Calculated properties

r2SCAN run on transgranular (lattice) diffusion of Hf in fcc Ir (remark: this method missed its lab check) finished: substitutional Hf energy relative to the most stable Hf site there = 0.00 eV, ΔE(Hf_Ir–V_Ir) vs. the lowest-energy Hf configuration there = 1.50 eV
r2SCAN run on Hf diffusion along the coincidence interface of Ir(111) with Ti-terminated TiN(111), matched at 16:13 surface cells, rotated by 13.9°, TiN strained by 0.8% and 0.8% (remark: this method missed its lab check; an idealized interface) finished: substitutional Hf energy relative to the most stable Hf site there = 0.00 eV